formula  symmetry  system  functional  IP [eV]
half-Heusler yttrium palladium bismuthide(111)  -  Y termination above Pd, from the bulk band edges  r2SCAN meta-GGA  2.99
BaSi₆N₈(110)  Imm2  a half-occupied layer of Ba termination above N, from the bulk band edges  HSE06 hybrid DFT  4.78
MgZnSe₂(010)  Pmn2₁  ZnSe termination above MgSe, from the bulk band edges  HSE06 hybrid DFT  6.79
SrNi2V2O8  I41cd  (100) surface, ending in V over O, from the bulk band edges  r2SCAN+U  7.14
BaP₂(101̄)  P2₁/c  Ba termination above P, from the bulk band edges  HSE06 hybrid DFT  3.99
beta-copper tetraborate(100)  -  O termination above B, from the bulk band edges  r2SCAN meta-GGA  9.50
LiGdCl₄(112)  I4₁/a  Cl termination above 2 Cl, from the bulk band edges  HSE06 hybrid DFT  8.69
Sr7GeN6  Pbcn  (100) surface, ending in Sr over Sr and N, from the bulk band edges  r2SCAN meta-GGA  1.99
KNaEuNbO₅(101)  P4/nmm  a half-occupied layer of Na termination above 2 O, from the bulk band edges  r2SCAN meta-GGA  4.26
BeB₂C₂(010)  Pmmn  Be termination above B₄C₄, from the bulk band edges  HSE06 hybrid DFT  4.25
C₂H₆KN₄O₄P(110)  Fdd2  H termination above O, N, C (out of CH₂), 2 H (out of CH₂), H, ON, OH₂, 2 N and O, from the bulk band edges  HSE06 hybrid DFT  7.58
BaAg₂S₂(101̄1)  P3̄m1  Ag termination above S, from the bulk band edges  HSE06 hybrid DFT  4.75